Computed values

La₂Pt₅B in I4mm; r2SCAN; nearest neighbours (Pt–B): 2.14 Å; nearest neighbours (La–Pt): 2.93 Å
PdAu₂Zn in P4/mmm; r2SCAN; nearest neighbours (Au–Au): 2.80 Å; nearest neighbours (Pd–Zn): 2.80 Å
HfNbRu2 in Fm-3m; r2SCAN; nearest neighbours (Hf–Ru): 2.77 Å; nearest neighbours (Nb–Ru): 2.77 Å
C₁₁H₈Br₂ in P1̄; r²SCAN+rVV10; nearest neighbours (C–H): 1.08 Å; nearest neighbours (C–C): 1.37 Å; nearest neighbours (C–Br): 1.91 Å
Fr₂GeS₃ in C2/m; r²SCAN+rVV10; nearest neighbours (Ge–S): 2.16 Å; nearest neighbours (Fr–S): 3.49 Å
CeIr3 in R-3m; r2SCAN; nearest neighbours (Ir–Ir): 2.64 Å; nearest neighbours (Ce–Ir): 3.03 Å
CaYO₂Cl in C2/m; r2SCAN; nearest neighbours (Y–O): 2.21 Å; nearest neighbours (Ca–O): 2.22 Å; nearest neighbours (Ca–Cl): 2.78 Å
Y₆SeS₅ in C2/m; r2SCAN; nearest neighbours (Y–S): 2.69 Å; nearest neighbours (Y–Se): 2.88 Å